formula & symmetry & functional & EPC constant λ & electronic mean free path ℓ at room temperature [nm] \\
\hline
Pt$_3$Ru & Pmmm & PBEsol & 0.441 & 5.274 \\